At the PBE0 level, CaGaGeH (P3m1) (on the lattice of CaAlGeH) shows a calculated smallest direct gap of 2.216 eV.
According to HSE06 hybrid DFT, Zn3S2Te (I-4m2) has a calculated smallest direct gap of 2.190 eV.
At the DFT (PBEsol) level, RbLiZn3O4 (Cm) shows a calculated smallest direct gap of 1.710 eV.
At the DFT (PBEsol) level, BaPbF6 (R-3m) (on the lattice of BaSnF6) shows a calculated smallest direct gap of 3.133 eV.